Simulation summary

| Formula | Symmetry | Case | Method | Remark | Result |
|---|---|---|---|---|---|
| TiZrHf2N4 | C2/m | +1% [100] uniaxial strain | WC | - | density of states within about 0.2 eV of the Fermi energy 0.365 states/eV per atom |
| Zn2Ir2La | I4/mmm | - | HISS | - | density of states within about 0.2 eV of the Fermi energy 0.279 states/eV per atom |
| Ba2PtNiSe6 | Fm-3m | - | SCAN | - | density of states within about 0.2 eV of the Fermi energy 0.843 states/eV per atom |
| Nb3WCN2 | Imm2 | - | BEEF-vdW | - | density of states within about 0.2 eV of the Fermi energy 0.369 states/eV per atom |
| orthorhombic NiGe | Pnma | +2.25% shear strain between [010] and [100] | DFT (r2SCAN) | - | density of states within about 0.2 eV of the Fermi energy 0.302 states/eV per atom; strain energy per atom 2.490 meV/atom; shearing stress 2.649 GPa |
| RbSmO2 | R-3m | +0.75% uniaxial strain along [0001] | DFT (r2SCAN) | - | density of states within about 0.2 eV of the Fermi energy 1.322 states/eV per atom; Fermi velocity averaged over the Fermi surface 0.244 10⁵ m/s; spin polarization near the Fermi level 100 %; maximum atom-resolved spin moment 4.882 μB |
| Zr4Nb5 | P-3m1 | - | AM05 | - | density of states within about 0.2 eV of the Fermi energy 1.291 states/eV per atom |
| MgRuBa2N | P4/mmm | - | DFT (PBEsol) | - | density of states within about 0.2 eV of the Fermi energy 0.556 states/eV per atom; Hill shear modulus 26.08 GPa; VRH Young's modulus 67.73 GPa; C11 95.46 GPa; C12 4.65 GPa; C13 28.47 GPa |
| PtPd4Mg5 | P4/mmm | - | WC | doubtful | density of states within about 0.2 eV of the Fermi energy 0.273 states/eV per atom |
| WGaCl6 | F-43m | - | revTPSS | - | density of states within about 0.2 eV of the Fermi energy 0.990 states/eV per atom |
| HfZrTi2Cr2Ru2 | P-4m2 | - | DFT (r2SCAN) | doubtful | density of states within about 0.2 eV of the Fermi energy 0.749 states/eV per atom; spin polarization near the Fermi level -76.90 %; Hill shear modulus 75.11 GPa; VRH Young's modulus 193.5 GPa; C11 249.1 GPa; C12 109.4 GPa |
| Ru3CrLa2P4 | P-4m2 | - | MS1 | - | density of states within about 0.2 eV of the Fermi energy 0.523 states/eV per atom; spin polarization near the Fermi level -4.92 %; maximum atom-resolved spin moment 3.172 μB |
| InCuAu2 | I4/mmm | - | MS1 | - | density of states within about 0.2 eV of the Fermi energy 0.268 states/eV per atom; Fermi velocity averaged over the Fermi surface 13.56 10⁵ m/s |
| GaAlRu4La4 | C2 | ε_biax = +2.4% in the (100) plane | TASK | - | density of states within about 0.2 eV of the Fermi energy 0.368 states/eV per atom |
| BiLa2As | P4/mmm | at a pressure of 1.5 GPa | hybrid DFT (HSE06) | - | density of states within about 0.2 eV of the Fermi energy 0.056 states/eV per atom |
| CoFe4Si2 | R-3m | cell parameters taken from Fe4CoGe2 | DFT (PBEsol) | - | density of states within about 0.2 eV of the Fermi energy 0.479 states/eV per atom; spin polarization near the Fermi level 13.50 %; maximum atom-resolved spin moment 2.360 μB |